Computed values

UFeSi [Pnma] / HSE06 / calculated band gap: 0.00 eV
Ni7Cu5 [Pmm2] / PBEsol / energy of formation: 0.02 eV/atom
Ca2Ni3CuSi2 [P3m1], (11-20) surface, 7.9 Å film / HSE06 (remark: doubtful: it includes the strain energy of another functional's geometry) / surface energy: 1.43 J/m2
ordered Hf₀.₆Ti₀.₄SSe [Cm], 2D sheet, 2 layers / r2SCAN+D3(BJ) / mean distance to the nearest neighbour: 2.511 Å / height between the outermost atoms: 9.369 Å / mean spacing of the layers: 6.020 Å
ordered Hg₀.₁₂₅Zn₀.₈₇₅S [Cm], neutral Hᵢ defect, 32-atom cell / HSE06 / calculated widest gap near the Fermi level: 1.855 eV / calculated gap between filled and empty levels: 0.000 eV
ordered Sn₀.₄Ge₀.₆Se₀.₄Te₀.₆ [R3m] / MACE-MPA-0 (machine-learned potential) / energy of formation: -0.22 eV/atom
FeCoNi, (001)-oriented film, about 11 Å thick (on the ordered crystal's own axes), with Mn for the outermost Fe / r2SCAN (remark: doubtful) / spin polarisation near the Fermi level: -62.49 %
SnSeTe(110) surface [Pnma], 7.8 Å film / HSEsol / work function: 4.95 eV
ordered CdSi₀.₅Ge₀.₅P₁.₅As₀.₅ [P1] / M11-L / calculated band gap: 1.35 eV
ordered Sn₀.₁Ge₀.₃Si₀.₆ [I4̄m2], neutral Hᵢ defect, 30-atom cell / r2SCAN / largest shift of a host atom: 0.690 Å
Zr₄Ag₃Pd₅Sn₄ [P4̄3m] / HSE06 / density of states within about 0.4 eV of the Fermi level: 0.261 states/eV per atom
Y₃ScC₂Se₂(112̄0) surface [P3m1], 5.5 Å film / r2SCAN+D3(BJ)-ATM / electron affinity: 3.15 eV
Cu₂SiSe₄ [I4̄2m], Br_Se defect, 1 in 20 / HISS / density of states within about 0.4 eV of the Fermi level: 0.561 states/eV per atom
2H-MoS2 [P63/mmc] / r2SCAN+D3(BJ) / calculated widest gap near the Fermi level: 0.999 eV / calculated gap between filled and empty levels: 0.999 eV
Ti₂Ge, (101̄0)-oriented film, about 12 Å thick, with Zr for the outermost Ti / HSE06 (remark: doubtful: this k-mesh is coarse for a metal) / work function: 3.41 eV
V₉MoW [Cm] / PET-OMat-S (machine-learned potential) / energy of formation: -0.04 eV/atom